1. RbGeBi [P63mc]: DFT-PBEsol (remark: doubtful) relative permittivity ε_r (electronic contribution, averaged over directions) 19.95, long-wavelength index of refraction (isotropic average) 4.467
2. Zr6Mo [No. 148]: PET-OMat-S (machine-learned potential) Hill shear modulus 10.62 GPa, Young's modulus (Voigt–Reuss–Hill average) 30.62 GPa, elastic stiffness constant C11 115.4 GPa, elastic stiffness constant C12 82.31 GPa, elastic stiffness constant C13 66.81 GPa, elastic stiffness constant C33 131.1 GPa